Simulation summary

| formula | system | method | remark | result |
|---|---|---|---|---|
| polar orthorhombic (Pca21) ZrO2 with Zn on 3.12% of the cation sites and Mo on 3.12% of the cation sites | stress-free, one quasi-random Zr30ZnMoO64 cell, single domain, axis 1 the long one and 3 along the polarization as counted from fluorite | DFT-LDA | not checked against measurements | piezoelectric constant d33 -3.5 pm/V; piezoelectric constant d31 -2.3 pm/V; piezoelectric constant d32 -2.9 pm/V; piezoelectric constant d15 -2.5 pm/V; piezoelectric constant d24 9.4 pm/V; piezoelectric constant d33,f of a clamped film (along c) -5.20 pm/V |
| polar orthorhombic (Pca21) ZrO2 with Al on 12.5% of the cation sites, Ge on 6.25% of the cation sites and compensating vacancies on 3.12% of the O sites | stress-free, one quasi-random Zr26Al4Ge2O62 cell, single domain, axis 1 the long one and 3 along the polarization as counted from fluorite | r2SCAN+rVV10 | not checked against measurements; the polar phase is strongly distorted; uncertain, as one strain is very soft | piezoelectric constant d33 -4.5 pm/V; piezoelectric constant d31 -13.6 pm/V; piezoelectric constant d32 -6.4 pm/V; piezoelectric constant d15 9.3 pm/V; piezoelectric constant d24 -0.6 pm/V |
| polar orthorhombic (Pca21) HfO2 with Y on 12.5% of the cation sites and compensating vacancies on 3.12% of the O sites | 0 GPa, Hf28Y4O62 quasirandom supercell, single configuration, single domain, 1-axis on the long axis, 3-axis on the polarization vector as defined from cubic fluorite | r2SCAN meta-GGA | not checked against measurements | piezoelectric constant d33 -0.7 pm/V; piezoelectric constant d31 -0.1 pm/V; piezoelectric constant d32 -2.4 pm/V; piezoelectric constant d15 1.5 pm/V; piezoelectric constant d24 8.0 pm/V; piezoelectric constant d33,f of a clamped film (along c) -1.61 pm/V |
| polar orthorhombic (Pca21) HfO2 with Er on 18.8% of the cation sites and compensating vacancies on 4.69% of the O sites | 0 GPa, Hf26Er6O61 quasirandom supercell, single configuration, single domain, 1-axis on the long axis, 3-axis on the polarization vector as defined from cubic fluorite | HSE06 hybrid DFT | not checked against measurements; the polar phase is strongly distorted; functionals disagree widely | piezoelectric constant d33 -0.3 pm/V; piezoelectric constant d33,f of a clamped film (along c) -0.02 pm/V |